Formula, System, Functional, Remark, Stable charge q for EF at the VBM of monoclinic ZrO2 [e], Thermodynamically stable charge q with EF at EC of monoclinic ZrO2 [e]
V_O near the interface of m-ZrO2 (001) over amorphous SiO2, "distance from interface 2 into m-ZrO2: 2.6 Å, site bonded to 4 zirconium atoms", r2SCAN, one site in one model; shallow levels aren't counted, 2, 0.00